Computed values

We ran ωB97M-V//ωB97X-D3(BJ) on the reactant complex of the gas-phase abstraction Ru(cod)(CO)3 + OH → Ru(cyclo[CH2CH2CHCHCH2CHCHCH])(CO)3 + H2O (doublet; cod: 1,5-cyclooctadiene) (remark: not checked against measurements) and found that its relative enthalpy at 298 K (vs. separated reactants) is -125.0 kJ mol⁻¹.
We ran DFT (r2SCAN) on a Ga atom (bonded to 4 O; 3.38 Å from the defect) at an O vacancy holding two H (charge 0; as two H on metals; the missing O was bonded to 1 Ga and 3 Zn; nearest metals Ga at 1.6 Å, Zn at 2.1 Å, Zn at 2.2 Å, Zn at 2.7 Å and Zn at 3.4 Å) in In-Ga-Zn oxide (amorphous, 1:3:6 metal atomic ratio) (remark: such values missed their lab check; a learned potential made the glass) and found that its NQCC C_Q for Ga-71 is -9.9 MHz and its electric-field-gradient (EFG) asymmetry η is 0.62.
When an O atom (bonded to 3 In and 1 Ga; to 2 In and 1 Ga without the defect; 3.97 Å from the defect) at an O vacancy (charge +2; the missing O was bonded to 3 In and 1 Ga; nearest metals In at 2.4 Å, Ga at 2.5 Å, In at 2.5 Å, In at 2.6 Å and Ga at 3.3 Å) in amorphous oxide of In and Ga in the atomic ratio 2:1 is calculated with DFT (r2SCAN) (remark: not checked against measurements; a learned potential made the glass; includes a lasting rearrangement of the glass; without the cell's charged background, about 0.2 eV higher per unit of positive charge; with the core hole its sign may differ), the O 1s binding energy shift in the initial-state approximation, relative to the O mean in the pristine film is 0.07 eV and the O 1s binding energy shift in the initial-state approximation, relative to the same atom without the defect is 0.48 eV.
When Ni migration by the vacancy mechanism in PtAl2 (Fm-3m) (on Al's site, paired with a vacancy of Al) is calculated with DFT (r2SCAN), the QTAIM charge of Ni in the ground-state configuration is -0.46 e, the Ni magnetic moment in the lowest-energy configuration is 0 μB, the defect relaxation volume in the ground state is -14.3 Å³, the shortest Ni-Al distance in the lowest-energy state is 2.54 Å and the shortest Ni-Pt distance in the lowest-energy state is 2.86 Å.
We ran HSE06 on r2SCAN geometries on an O atom (bonded to 2 In and 2 Zn; 2.99 Å from the defect) at interstitial H (charge -1; as a hydroxyl; nearest metals Zn at 2.5 Å, In at 2.8 Å, Zn at 2.9 Å, Zn at 3.1 Å and In at 3.1 Å) in amorphous oxide of In and Zn in the atomic ratio 1:2 (remark: such values missed their lab check; a learned potential made the glass; it may ionize in a larger cell; metals trap two of the electrons, and in HSE06 such forms are almost never as stable as charge +1) and found that its NQCC C_Q for ¹⁷O is -4.03 MHz.
We ran hybrid DFT (HSE06) on In on Hf's site next to Sc on Hf's site in monoclinic HfO2 (P21/c) (charge -1, spin 1/2, about C1 symmetry, nucleus: O with 2 Hf at 2.01 to 2.12 Å and 1 In at 2.11 Å, 2.93 Å from the atom with the most spin) (remark: a lower, rearranged state exists) and found that its a_iso(¹⁷O) is -5.37 MHz, its ¹⁷O anisotropic hfi parameter (A∥ − a)/2 is -5.08 MHz, its ¹⁷O NQCC is -2.65 MHz, its EFG asymmetry (V_xx − V_yy)/V_zz is 0.64, its net spin within the atom's Voronoi cell is 0.027 electrons and its site-projected net spin of s character (PAW sphere) is 0.001 electrons.
When a surface N atom (bonded to 2 H and Al, and to Al of the adsorbate; donating 2 H bonds to N; 0.2 Å above the adsorbate-free surface's top heavy atom) beside intact adsorbed AlMe2Cl on AlN(10-10), with one NH2 on each top Al and one H on each top N (coverage 1.08 per nm²) is calculated with r2SCAN+rVV10, the d(N–H) is 1.03 Å, the d(N–Al) is 1.91 Å, the length of the N-Al bond to the adsorbed species is 1.97 Å and the closest H···N contact among donated hydrogen bonds is 2.12 Å.
When a pair made of Ga at the Al position and an Al vacancy defect in corundum (Al2O3) (q = -1, S = 1, approximate C1 symmetry) is calculated with hybrid DFT (HSE06), the N↑ − N↓ summed over all Al atoms is -0.04 electrons, the N↑ − N↓ summed over all Ga atoms is 0.00 electrons and the N↑ − N↓ summed over all O atoms is 2.04 electrons.
We ran r2SCAN on r2SCAN+rVV10 geometries on a C atom (bonded to H, 2 C and Mg; one of 2 alike) of intact adsorbed MgCp2 on pristine (101) facet of anatase TiO2 (adsorbate coverage of 0.86 per nm²) (remark: partly dissociated, with a bond stretched by over 18%) and found that its ground-state Bader charge of C is -0.36 e, its C Bader charge (core-hole state, incl. hole charge) is -1.34 e, its screening electrons gained by the adsorbate with the core hole (Bader count, which overstates charge transfer) is 0.22 and its initial-state ΔBE(C 1s) range across like atoms (max − min) is 0.24 eV.
We ran rev-vdW-DF2 on *N2H4 → *NH2NH + *H on C6H6*-precovered Mo(110), 1.1 C6H6* nm⁻² (1.75 nm² of surface per periodic cell) (remark: this method missed its lab check on clean surfaces' barriers) and found that its energy barrier for the surface reaction from the adsorbed initial state is 0.46 eV and its activation energy of the reverse reaction from the separately adsorbed products is 1.85 eV.
When tungsten interstitial in amorphous GeS2 (E_F − E_VBM = E_g/2) is calculated with PBEsol on r2SCAN geometries (remark: not checked against measurements; a learned potential made the glass; no lower charge was tried; the guest binds to a flaw of the glass in some cells), the minimum-energy charge state q is 0.00 e.
When one H bound in an O vacancy of amorphous InGaSnZnO (atomic ratio In:Ga:Sn:Zn = 2:1:1:2) is calculated with DFT (r2SCAN) (remark: a learned potential made the glass; not checked against measurements; the RPA puts such levels lower in energy; some of its traps are shallow in r2SCAN, and may ionise in a larger cell; at some sites another trap is over 1 eV lower), the standard deviation of the (+1/-1) charge transition level over sites is 0.26 eV and the standard deviation of the (+1/-1) charge transition level over sites, after any downhill hop in each charge state is 0.28 eV.